DFT results

r2SCAN+rVV10 gives the reaction Hf(NMe2)4 → C8H23HfN4* + H* (by C-H scission; Hf(NMe2)4 = tetrakis(dimethylamido)hafnium) at a full inhibitor layer of phenol (bound by phenol → C6H5O* + ½ H2; 2.7 per nm²) on clean W(110) (1.48 nm² of surface per supercell) an atoms-in-molecules (AIM) charge of the reacting W atom at the transition state of 0.11 e, an atoms-in-molecules (AIM) charge of the reacting C atom at the transition state of 0.52 e and an atoms-in-molecules (AIM) charge of the reacting H atom at the transition state of -0.34 e.